{"compound": "gas-phase ion-pair formation e⁻ + SiH3Et → SiH3⁻ + C2H5⁺ + e⁻", "method": "r2SCAN-D4//ωB97X-D3(BJ)", "remark": "not checked against measurements", "thermochemical threshold energy at 0 K [eV]": 10.25}
{"compound": "amorphous Ga-Zn mixed oxide with a molar Ga-to-Zn ratio of 2:1", "system": "Ga atom (neighbours O at 1.83, 1.88, 2.03 and 2.20 Å; nearest metal Ga at 2.74 Å; 1.86 Å from the defect) at an O vacancy (charge +1; the missing O was bonded to 3 Ga; nearest metals Ga at 1.6 Å, Ga at 1.9 Å, Ga at 2.1 Å, Zn at 3.2 Å and Ga at 3.2 Å)", "method": "DFT-r2SCAN", "remark": "a learned potential made the glass; this form is never the stable one in HSE06", "net s spin on the atom (in its PAW sphere) [electrons]": 0.072, "net p spin on the atom (in its PAW sphere) [electrons]": 0.065, "net d spin on the atom (in its PAW sphere) [electrons]": 0.008}
{"compound": "WF6 on clean monoclinic ZrO2(-111)", "system": "coverage 0.75 per nm², intact", "method": "RPBE-D3//r2SCAN+rVV10", "remark": "not checked against measurements; at best metastable, as a reacted form is lower in r2SCAN+rVV10", "adsorption energy (negative if bound) [eV]": -1.51}
{"compound": "a-SiO2 slab with 4.1 surface OH per nm²", "system": "reaction O-H* + Ru(tmm)(CO)3 → O-Ru(CO)3(tmm·H)* (Ru(tmm)(CO)3 = tricarbonyl(trimethylenemethane)ruthenium) at a full inhibitor layer of acetic acid (bound by AcOH + OH* → C2H3O2* + H2O; 3.4 per nm²), 1.45 nm² cell", "method": "optB88-vdW//r2SCAN+rVV10", "remark": "not checked against measurements; an unconfirmed saddle; one patch of a glass that a learned potential made; the slab has a lower form", "transition-state energy (relative to the separated reactants) [eV]": 0.94, "activation barrier (from the adsorbed state) [eV]": 1.73, "shift of the transition-state energy by the inhibitor (inhibited less uninhibited surface, each at its best site) [eV]": 1.04}
{"compound": "amorphous In-Zn mixed oxide with a molar In-to-Zn ratio of 1:5", "system": "In atom (neighbours O at 2.06, 2.15, 2.17, 2.19 and 2.29 Å; nearest metal Zn at 3.02 Å; 5.62 Å from the defect) at an O vacancy (charge +1; the missing O was bonded to 1 In and 3 Zn; nearest metals Zn at 1.7 Å, Zn at 2.3 Å, Zn at 2.4 Å, In at 2.6 Å and Zn at 3.3 Å)", "method": "LAK on r2SCAN geometries", "remark": "not checked against measurements; a learned potential made the glass; the isotropic part lacks core polarization; this form is never the stable one in HSE06", "isotropic ¹¹⁵In hyperfine coupling [MHz]": 80.0, "principal ¹¹⁵In hyperfine value (smallest in size) [MHz]": 77.0, "principal ¹¹⁵In hyperfine value (middle in size) [MHz]": 77.0, "principal ¹¹⁵In hyperfine value (largest in size) [MHz]": 86.0}
{"compound": "Cr adatom on a free-standing 1H-MoSe2 monolayer containing a single top-layer Se vacancy", "system": "at the transition state for passing through", "method": "r2SCAN+rVV10", "deformation energy of the sheet [eV]": 4.58}
{"compound": "hydrogenated amorphous silicon carbonitride (a-SiCN:H, 39 at.% H, Si36N22C28H54 cell)", "system": "reaction Si-CH3 + HCl → Si-Cl + CH4 of one molecule with one Si-CH3 bond, at one 1.86 Å bond picked as typical, with the attacked Si bonded to 2 N and 2 C, and the leaving C to 3 H and 1 Si at angles of 110°, 110° and 113° to the bond", "method": "PBE0-D3(BJ) on r2SCAN+rVV10 geometries", "remark": "barely checked against measurements; the glass is a bond-switching model; probably about 0.2 eV too low, to judge by coupled cluster on molecules; the highest of 2 saddles; a higher saddle may lie on the way", "transition-state energy (relative to the free gas and the empty glass) [eV]": 1.25, "activation barrier (from the molecule's lowest state beside the bond) [eV]": 1.49}
{"compound": "bond scission of adsorbed SiH(CH3)2 that gives Si(CH3)2* and H* on copper (111)", "method": "RPBE//rev-vdW-DF2", "remark": "not checked against measurements", "reaction energy (each species adsorbed separately) [eV]": 0.13}
{"compound": "amorphous InGaZnO4 with an areal OH density of 6.9 groups/nm²", "system": "reaction O-H* + O-AlMe2* → (O)2AlMe* + CH4 (later ligand exchange; following O-H* + AlMe3 → O-AlMe2* + CH4; the grafted Al is bonded to one O and one OH of the surface), 1.16 nm² cell", "method": "r2SCAN+rVV10", "remark": "one patch of a glass that a learned potential made", "zero-point correction to the activation barrier [eV]": -0.07, "zero-point correction to the reaction energy (to the separated products) [eV]": -0.01}
{"compound": "electron-impact ion-pair formation from gas-phase HfF3(NH3) producing HfF3⁻ and NH3⁺", "method": "PBE0-D3(BJ)//ωB97X-D3(BJ)", "remark": "not checked against measurements", "thermochemical threshold energy at 0 K [eV]": 9.78}
{"compound": "gaseous C2F5CN", "system": "name: pentafluoropropionitrile", "method": "binary-encounter-Bethe (BEB) theory on Hartree-Fock orbitals with an ωB97M-V threshold", "remark": "not checked against measurements; its ionization threshold is unsure", "total electron-impact ionization cross section at 200 eV [Å²]": 8.90, "total electron-impact ionization cross section at 500 eV [Å²]": 5.94, "total electron-impact ionization cross section at 1000 eV [Å²]": 3.80}
{"compound": "amorphous Ta2O5 with 4.7 OH per nm²", "system": "reaction [C4H9S]* + Ru(EtCp)2 → EtCp* + [C4H9S]Ru(EtCp) (Ru(EtCp)2 = bis(ethylcyclopentadienyl)ruthenium) at a full inhibitor layer of butanethiol (bound by BuSH + OH* → C4H9S* + H2O; 3.1 per nm²), less one molecule per cell,, 1.27 nm² cell, gas at 10 Pa", "method": "transition-state theory on r2SCAN+rVV10", "remark": "not checked against measurements; from a constrained structure, not a true saddle; one patch of a glass that a learned potential made; the products lie above the transition state; the slab has a lower form; with estimated vibrations", "log10 of the net rate per site in s⁻¹, ignoring competing reactions (150 °C)": -16.1, "log10 of the net rate per site in s⁻¹, ignoring competing reactions (250 °C)": -12.7, "log10 of the net rate per site in s⁻¹, ignoring competing reactions (350 °C)": -11.0}
{"compound": "decomposition of chemisorbed or physisorbed AlCl2I to surface-bound AlClI and Cl on Al/Ir-terminated IrAl(110)", "method": "rev-vdW-DF2", "remark": "the saddle has no imaginary mode on a rigid slab; the saddle is mainly another motion than the bond's breaking", "Al-Cl distance in the transition state (breaking bond) [Å]": 3.63, "net Bader charge on the adsorbate in the transition state [e]": 0.13, "zero-point correction to the forward barrier [eV]": -0.01}
{"compound": "hydrolytic splitting of the silicon–oxygen bond of Si(OH)3-OH with water as solvent", "system": "3 further explicit waters, in pure water, associative path", "method": "ωB97M-V/SMD//B3LYP-D4", "remark": "this method missed its lab check", "electronic energy of the third intermediate relative to the separated reactants (adduct) [kJ/mol]": -3.2, "electronic energy of the fourth transition state relative to the separated reactants (Si-O breaks) [kJ/mol]": 1.0, "electronic energy of the product complex relative to the separated reactants [kJ/mol]": -42.8}
{"compound": "bare α-Fe2O3(01-12)", "system": "reaction Fe* + AlCl3(g) → [1 Al in Fe's place]* + FeCl3(g) at a top Fe atom (originally bonded to 5 O), 1.35 nm² cell", "method": "RPBE//r2SCAN+rVV10", "remark": "not checked against measurements", "reaction energy of the conversion [eV]": -0.42}
{"compound": "aqueous Ti(OH)3-OTi(OH)3 + HCl reaction (Ti–O cleavage, TiO2 cluster model)", "system": "3 further explicit waters, etchant at 1 mol/L, its parts already together, a path on which the metal first binds the new group", "method": "ωB97M-V/SMD//B3LYP-D4", "remark": "this method missed its lab check; includes the metal's uptake of water; the metal may hold too few waters; forms with a further bridge, which can be much lower, were left out", "Gibbs energy of the reactant complex relative to the separated reactants (25 °C) [kJ/mol]": -22.4, "Gibbs energy of the first transition state relative to the separated reactants (Ti-Cl forms, 25 °C) [kJ/mol]": -12.2, "Gibbs energy of the first intermediate relative to the separated reactants (with the bond whole and a new group other than water on the metal, 25 °C) [kJ/mol]": -14.5, "Gibbs energy of the second transition state relative to the separated reactants (H transfer, 25 °C) [kJ/mol]": 24.4, "Gibbs energy of the second intermediate relative to the separated reactants (with the bond whole and a new group other than water on the metal, 25 °C) [kJ/mol]": 1.2, "Gibbs energy of the third transition state relative to the separated reactants (Ti-O breaks, 25 °C) [kJ/mol]": 29.4}
{"compound": "O interstitial in amorphous In-Ga-O (In:Ga = 3:1)", "system": "at a site where it rests at charge 0 as a peroxide ion, with O bonded to Ga at 1.90 Å, In at 2.24 Å, In at 2.45 Å, and O bonded to In at 2.18 Å, In at 2.28 Å, Fermi level at the conduction band minimum, against ½O2", "method": "DFT-HSE06", "remark": "a learned potential made the glass; not checked against measurements, and a related check on crystals missed; a single hole may be bound too weakly; one site in one model", "formation energy (charge -1) [eV]": 0.96}
{"compound": "the reaction MoF6(g) + 3 CH3CH2OH(g) → Mo(s) + 3 CH3CHO(g) + 6 HF(g)", "method": "rev-vdW-DF2", "remark": "this method missed its lab check, putting depositions too far uphill", "electronic reaction energy [eV]": 4.08, "reaction free energy with each gas at 1 bar (200 °C) [eV]": 0.15, "reaction free energy with each gas at 1 bar (300 °C) [eV]": -0.58, "reaction free energy with each gas at 1 bar (400 °C) [eV]": -1.31}
{"compound": "Langmuir–Hinshelwood reaction Ir(CH2CHCH2)3* + H* → Ir(CH2CHCH2)2* + CH3CHCH2* on the Si termination of IrSi(011) (axis convention b < a < c)", "method": "RPBE//rev-vdW-DF2", "remark": "DFT didn't follow the whole path", "activation barrier from the separately adsorbed reactants [eV]": 1.06}
{"compound": "the reaction Rh(CH2CHCH)* → Rh* + CH2CHCH* on Si-terminated MnP-type RhSi(011) (axes b < a < c)", "method": "harmonic transition-state theory on r2SCAN+rVV10//rev-vdW-DF2", "remark": "the same calculation in rev-vdW-DF2 missed its lab check on barriers; DFT didn't follow the whole path", "log10 of the forward rate constant in s⁻¹ (200 °C)": 8.1, "log10 of the forward rate constant in s⁻¹ (300 °C)": 9.0, "log10 of the forward rate constant in s⁻¹ (400 °C)": 9.5, "log10 of the backward rate constant in s⁻¹ (300 °C, per site at unit coverages)": 11.5}
{"compound": "ZrO2 (polar orthorhombic Pca2₁) doped with In on 12.5% of the cation sublattice and charge-balanced by vacancies on 3.12% of O sites", "system": "stress-free, one quasi-random Zr28In4O62 cell, uniform polarization reversal through the tetragonal structure", "method": "r2SCAN+rVV10", "volume per cation site (at the transition state) [Å³]": 34.16, "calculated band gap (at the transition state) [eV]": 4.17}
{"compound": "gas-phase reaction Sc(OEt)3 + NH3 → Sc(NH2)(OEt)2 + EtOH", "method": "PBE0-D3(BJ)", "remark": "not checked against measurements", "reaction enthalpy at 298 K [kJ/mol]": 72.2, "reaction entropy at 298 K and 1 bar [J/(mol K)]": -4}
{"compound": "the aqueous cleavage of the In-O bond of In(OH)2(H2O)-OIn(OH)2(H2O) (a cluster model of In2O3) by F⁻", "system": "3 further explicit waters, etchant at 1 mol/L, a path on which the metal first binds the new group", "method": "LC-ωPBE-D3(BJ)/SMD//B3LYP-D4", "remark": "this method missed its lab check; the metal has fewer neighbors than in many solids, so may react far more easily than its film; the metal may hold too few waters; ωB97M-V's barriers on metals are below measured ones; forms with a further bridge, which can be much lower, were left out", "Gibbs energy barrier at 25 °C (largest rise from the reactants or any minimum reached first) [kJ/mol]": 29.7, "log10 of the Eyring rate per bond in s⁻¹ (25 °C, 1 mol/L of etchant)": 7.6}
{"compound": "ZnO", "system": "Va_{Zn}-F_{O}, charge 0, spin 1/2, about C1 symmetry, nucleus: O with 4 Zn at 1.95 to 1.99 Å, 3.01 Å from the atom with the most spin", "method": "DD-PBE0 on HSE06 geometries", "isotropic ¹⁷O hyperfine coupling a [MHz]": -3.83, "axial ¹⁷O hyperfine coupling b (A∥ = a + 2b) [MHz]": -6.26, "quadrupole coupling eQVzz/h of ¹⁷O [MHz]": -0.67, "net spin on the atom (in its Voronoi cell) [electrons]": 0.034}